[r2SCAN+rVV10] LiSc2Te3 (space group Immm, no. 71): interband ε2 (3 eV) = 11, interband ε2 (5 eV) = 7.2
[DFT-r2SCAN] InLu2Ni2 (space group P4/mbm, no. 127): interband ε2 (0.5 eV) = 73, interband ε2 (0.75 eV) = 59, interband ε2 (1 eV) = 36, interband ε2 (1.25 eV) = 35, interband ε2 (1.5 eV) = 25, interband ε2 (2 eV) = 17
[DFT-r2SCAN] La2Pt3Al4Sn (space group P-4m2): interband ε2 (0.5 eV) = 63, interband ε2 (0.75 eV) = 47, interband ε2 (1 eV) = 33, interband ε2 (1.25 eV) = 20, interband ε2 (1.5 eV) = 17, interband ε2 (2 eV) = 15
[DFT-r2SCAN] Cu2Sn (space group P4/nmm, no. 129): interband ε2 (0.5 eV) = 42, interband ε2 (0.75 eV) = 57, interband ε2 (1 eV) = 27, interband ε2 (1.25 eV) = 15, interband ε2 (1.5 eV) = 10, interband ε2 (2 eV) = 9.4
[DFT-r2SCAN] Y6GeSe5 (space group C2/m): interband ε2 (3 eV) = 4.9, interband ε2 (5 eV) = 6.5
[DFT-r2SCAN] MoRu5Zr6 (space group Cmmm, no. 65): interband ε2 (0.5 eV) = 36, interband ε2 (0.75 eV) = 22, interband ε2 (1 eV) = 18, interband ε2 (1.25 eV) = 20, interband ε2 (1.5 eV) = 24, interband ε2 (2 eV) = 26
[DFT-r2SCAN] ScHf2Pt3 (space group Pmmn): interband ε2 (0.5 eV) = 79, interband ε2 (0.75 eV) = 50, interband ε2 (1 eV) = 31, interband ε2 (1.25 eV) = 20, interband ε2 (1.5 eV) = 13, interband ε2 (2 eV) = 11
[DFT-r2SCAN] Pd2SiTb (space group Pnma, no. 62): interband ε2 (0.5 eV) = 50, interband ε2 (0.75 eV) = 35, interband ε2 (1 eV) = 28, interband ε2 (1.25 eV) = 27, interband ε2 (1.5 eV) = 26, interband ε2 (2 eV) = 22